Computed values

| formula | system | method | remark | highest harmonic wavenumber of H [cm^-1] | QB(H) [e] |
|---|---|---|---|---|---|
| V_O–H complex with a single H in low-density a-InGaZnO4 (density 5.53 g/cm³) | charge state +1, H bonded to Ga (1.72 Å) and Zn (1.78 Å), closest O 2.64 Å away from H | r2SCAN | a learned potential made the glass; this method's wavenumbers just missed their lab check | 1322 | -0.45 |